Task: estimate the r²SCAN result for lithium magnesium aluminum telluride (LiMg2AlTe4) (space group I-42m).
Answer: formation energy -0.95 eV/atom

Task: estimate the r²SCAN result for As4Cs2Sc5Te6Th3 (space group R-3m).
Answer: density 6.34 g/cm³, cohesive energy 4.70 eV/atom and states at Fermi level 0.363 per eV per atom